lithium aluminum sulfide (LiAlS₂) (I4̄2d, No. 122) by r²SCAN, harmonic => lowest Γ-point optical phonon frequency (r2SCAN, negative if imaginary) 139 cm-1, r2SCAN maximum zone-center phonon frequency without the nonanalytic correction 441 cm-1, r2SCAN frequency of the softest cell-doubling mode (imaginary shown as negative) 78 cm-1, r2SCAN imaginary soft-mode frequency (most negative value, 0 if none) 0 cm-1, highest phonon frequency calculated with r2SCAN 523 cm-1, ⟨ω_ph⟩ (r2SCAN) 292 cm-1
NaCd3SbO6 (R-3c), element: Sb by r²SCAN, harmonic => lowest Γ-point optical phonon frequency (r2SCAN, negative if imaginary) -27 cm-1, r2SCAN maximum zone-center phonon frequency without the nonanalytic correction 686 cm-1, r2SCAN frequency of the softest cell-doubling mode (imaginary shown as negative) 27 cm-1, r2SCAN imaginary soft-mode frequency (most negative value, 0 if none) -27 cm-1, highest phonon frequency calculated with r2SCAN 686 cm-1